Compound; System; Theory; Remark; Result
OH-terminated amorphous Al₂O₃ (7.2 OH nm⁻²); reaction OH* + pyrrole → NC4H4* + H2O, 1.11 nm² cell, gas at 10 Pa; transition-state theory on HSE06-D3(BJ)//r²SCAN+rVV10; "r2SCAN+rVV10 missed its lab check on sticking probabilities; includes a surface proton's move; one patch of a glass that a learned potential made; other bonds change too; the slab has a lower form"; "log10 of the site-normalized net reaction rate in s⁻¹ at 150 °C, with competing channels neglected -7.1; log10 of the site-normalized net reaction rate in s⁻¹ at 250 °C, with competing channels neglected -5.1; log10 of the site-normalized net reaction rate in s⁻¹ at 350 °C, with competing channels neglected -3.7; log10 of the site-normalized net reaction rate in s⁻¹ at 450 °C, with competing channels neglected -2.8"
bare W(110) surface; "reaction triazole → C2H2N3* + H* (by N-H scission; triazole = 1,2,4-triazole), 1.13 nm² cell, gas at 10 Pa"; transition-state theory on r²SCAN+rVV10; "this method missed its lab check on sticking probabilities; with estimated vibrations"; "log10 of the site-normalized net reaction rate in s⁻¹ at 150 °C, with competing channels neglected 0.4; log10 of the site-normalized net reaction rate in s⁻¹ at 250 °C, with competing channels neglected 3.1; log10 of the site-normalized net reaction rate in s⁻¹ at 350 °C, with competing channels neglected 4.3; log10 of the site-normalized net reaction rate in s⁻¹ at 450 °C, with competing channels neglected 4.4"
TiN(100) (clean surface); "reaction RuO4 → RuO3* + O* at a full inhibitor layer of benzenethiol (bound by PhSH → C6H5S* + ½ H2; 2.8 per nm²), less one molecule per cell,, 1.78 nm² cell, gas at 10 Pa"; transition-state theory on rev-vdW-DF2//r²SCAN+rVV10; "not checked against measurements; from a constrained structure, not a true saddle; other bonds change too; the inhibitors move aside, over an unknown barrier; with estimated vibrations"; "log10 of the site-normalized net reaction rate in s⁻¹ at 150 °C, with competing channels neglected 4.3; log10 of the site-normalized net reaction rate in s⁻¹ at 250 °C, with competing channels neglected 4.3; log10 of the site-normalized net reaction rate in s⁻¹ at 350 °C, with competing channels neglected 4.2"
OH-terminated amorphous SiO₂ (4.1 OH nm⁻²); "reaction O-H* + HfCl4 → O-HfCl3* + HCl at a full inhibitor layer of pivalic acid (bound by tBuCOOH + OH* → C5H9O2* + H2O; 2.8 per nm²), 1.45 nm² cell, gas at 10 Pa"; transition-state theory on HSE06-D3(BJ)//r²SCAN+rVV10; "not checked against measurements; one patch of a glass that a learned potential made; the slab has a lower form; with estimated vibrations"; "log10 of the site-normalized net reaction rate in s⁻¹ at 150 °C, with competing channels neglected 4.1; log10 of the site-normalized net reaction rate in s⁻¹ at 250 °C, with competing channels neglected 3.9; log10 of the site-normalized net reaction rate in s⁻¹ at 350 °C, with competing channels neglected 3.4"
OH-terminated amorphous HfO₂ (6.7 OH nm⁻²); "reaction Hf(NMe2)4 → HfC8H24N4(H)* (in which the surface's O-H bond parts, with what it took from the surface in brackets; Hf(NMe2)4 = tetrakis(dimethylamido)hafnium) at a full inhibitor layer of pyrrole (bound by pyrrole + OH* → C4H4N* + H2O; 3.3 per nm²), less one molecule per cell,, 1.19 nm² cell, gas at 10 Pa"; transition-state theory on r²SCAN+rVV10; "not checked against measurements; a product has no bond to the surface, and might desorb; from a constrained structure, not a true saddle; one patch of a glass that a learned potential made; the product can fall back, so it assumes a further step that takes 1 s; with estimated vibrations"; "log10 of the site-normalized net reaction rate in s⁻¹ at 150 °C, with competing channels neglected -1.2; log10 of the site-normalized net reaction rate in s⁻¹ at 250 °C, with competing channels neglected -5.0; log10 of the site-normalized net reaction rate in s⁻¹ at 350 °C, with competing channels neglected -7.5"
bare Ru(0001) surface; "reaction [C5H14NSi]* + HfCp2Cl2 → Cl* + [C5H14NSi]Hf(C5H5)2Cl* (HfCp2Cl2 = dichlorobis(cyclopentadienyl)hafnium) at a full inhibitor layer of (dimethylamino)trimethylsilane (bound by SiMe3(NMe2) → SiC5H14N* + ½ H2; 1.9 per nm²), 1.57 nm² cell, gas at 10 Pa"; transition-state theory on r²SCAN+rVV10; "not checked against measurements; an unconfirmed saddle; the product can fall back, so it assumes a further step that takes 1 s; with estimated vibrations"; "log10 of the site-normalized net reaction rate in s⁻¹ at 150 °C, with competing channels neglected -14.1; log10 of the site-normalized net reaction rate in s⁻¹ at 250 °C, with competing channels neglected -14.1; log10 of the site-normalized net reaction rate in s⁻¹ at 350 °C, with competing channels neglected -14.2"
amorphous Si₃N₄ with surface densities of 4.3 NH₂ and 4.3 NH per nm²; "reaction [CH3O3S]* + Ru(EtCp)2 → EtCp* + [CH3O3S]Ru(EtCp) (Ru(EtCp)2 = bis(ethylcyclopentadienyl)ruthenium) at a full inhibitor layer of methanesulfonic acid (bound by MeSO3H + NH2* → CH3SO3* + NH3; 3.4 per nm²), 1.16 nm² cell, gas at 10 Pa"; transition-state theory on r²SCAN+rVV10; "not checked against measurements; from a constrained structure, not a true saddle; its edge-sharing tetrahedra may be unusually reactive; one patch of a glass that a learned potential made; the final products' energy is unknown; the slab has a lower form; with estimated vibrations"; "log10 of the site-normalized net reaction rate in s⁻¹ at 150 °C, with competing channels neglected -62.6; log10 of the site-normalized net reaction rate in s⁻¹ at 250 °C, with competing channels neglected -51.0; log10 of the site-normalized net reaction rate in s⁻¹ at 350 °C, with competing channels neglected -43.0"
bare Mo(110) surface; "reaction Hf(NMe2)4 → C8H23HfN4* + H* (by C-H scission; Hf(NMe2)4 = tetrakis(dimethylamido)hafnium) at a full inhibitor layer of acetylacetone (enol) (bound by Hacac → C5H7O2* + ½ H2; 3.3 per nm²), less one molecule per cell,, 1.54 nm² cell, gas at 10 Pa"; transition-state theory on rev-vdW-DF2//r²SCAN+rVV10; "not checked against measurements; assumes that the H is carried off; from a constrained structure, not a true saddle; with estimated vibrations"; "log10 of the site-normalized net reaction rate in s⁻¹ at 150 °C, with competing channels neglected -7.2; log10 of the site-normalized net reaction rate in s⁻¹ at 250 °C, with competing channels neglected -7.0; log10 of the site-normalized net reaction rate in s⁻¹ at 350 °C, with competing channels neglected -6.8"
bare Cu(111) surface; "reaction triazole → C2H3N3* (with its ring open; triazole = 1,2,4-triazole), 0.88 nm² cell, gas at 10 Pa"; transition-state theory on rev-vdW-DF2//r²SCAN+rVV10; "this method missed its lab check on sticking probabilities; with estimated vibrations"; "log10 of the site-normalized net reaction rate in s⁻¹ at 150 °C, with competing channels neglected -11.4; log10 of the site-normalized net reaction rate in s⁻¹ at 250 °C, with competing channels neglected -9.1; log10 of the site-normalized net reaction rate in s⁻¹ at 350 °C, with competing channels neglected -7.5; log10 of the site-normalized net reaction rate in s⁻¹ at 450 °C, with competing channels neglected -7.1"